First-principles data

With LDA, we obtain for Br substituting for Te (5-fold site) in Sc4Te4Se [C2/m] (1 in 12) (remark: doubtful: it includes the strain energy of another functional's geometry) an energy of substitution of -0.5 eV.
With rMS-RPBEl, we obtain for Al replacing Pb (Al_Pb) (site 2 of 4) in Pb₄Se₄SnTe [#8] (1-in-12 replacement) (remark: doubtful: it includes the strain energy of another functional's geometry) an energy of substitution of 0.5 eV.
Calculations on Zn replacing Pt (Zn_Pt) in Ir₂Pt [#63] (1-in-12 replacement) with MS1 (remark: doubtful: it includes the strain energy of another functional's geometry) yield an energy of substitution of -0.4 eV.
With GAM, we obtain for Ru replacing Co (Ru_Co) in CoGaMnTa [#216] (1-in-8 replacement) (remark: doubtful: it includes the strain energy of another functional's geometry) an energy of substitution of -0.4 eV.
With PET-OMat-S (machine-learned potential), we obtain for Mn replacing Pt (Mn_Pt) in fct CoPt (1-in-16 replacement) an energy of substitution of 0.1 eV.
With PBEsol, we obtain for Cu replacing Zn (Cu_Zn) (site 3 of 3) in CdO₇Zn₆ [#44] (1-in-12 replacement) an energy of substitution of 2.5 eV.
Calculations on P replacing S (P_S) (site 1 of 2) in a sheet of Pt₃S₄SeTe (1-in-16 replacement) with r2SCAN yield an energy of substitution of 1.1 eV.
With PBEsol+D3(BJ), we obtain for C replacing Ge (C_Ge) (site 1 of 5) in Ge₅Si₂Sn₅ [#156] (1-in-15 replacement) (remark: doubtful: it includes the strain energy of another functional's geometry) an energy of substitution of 1.9 eV.